Simulation summary

At the scalar-relativistic r2SCAN level, an isolated He⁰–Ar⁰ atom pair (lowest electronic state found, relative to the separated-atom limit) (remark: this method missed its lab check on noble gases' repulsion below 80 eV) shows an interaction energy (0.25 Å apart) of 622.8 eV, an interaction energy (0.3 Å apart) of 440.0 eV, an interaction energy (0.35 Å apart) of 317.4 eV, an interaction energy (0.4 Å apart) of 232.1 eV, an interaction energy (0.45 Å apart) of 172.0 eV and an interaction energy (0.5 Å apart) of 129.4 eV. At the r2SCAN+rVV10 level, acetylacetone (enol) adsorbed on fluorinated monoclinic HfO2(001), with 7.6 bridging F per nm² (coverage 0.95 per nm², intact) (remark: one of several forms of this termination; the surface is metastable, as it has a lower form) shows a shortest bond from adsorbate O to surface Hf of 2.20 Å, a largest change in O-H bond length on adsorption of -0.039 Å, a largest change in C-O bond length on adsorption of 0.023 Å and a largest change in C-C bond length on adsorption of -0.018 Å. At the r2SCAN with HSE06 band edges + a polaron self-interaction correction level, an aluminum-on-zirconium substitution in orthorhombic HZO (No. 65) (remark: this method missed its lab check on levels) shows a zero phonon line (electron capture at charge 0) of 4.31 eV, a relaxation energy (electron capture at charge 0) of 1.38 eV, a mean phonon energy (electron capture at charge 0) of 51 meV, a lower bound on the Huang Rhys factor (electron capture at charge 0) of 26.8, a classical barrier to nonradiative capture (electron capture at charge 0) of 1.56 eV and an emission width at 300 K (electron capture at charge 0) of 0.72 eV. According to DFT-HSE06, a fluorine-on-phosphorus substitution in zinc-blende aluminum phosphide (uncharged defect, fluorine relaxed away from the ideal site, effectively an interstitial with an adjacent vacancy) has an on-site force constant of F (softest direction) of 2.5 eV/Å², an on-site force constant of F (intermediate direction) of 3.3 eV/Å² and an on-site force constant of F (stiffest direction) of 10.4 eV/Å².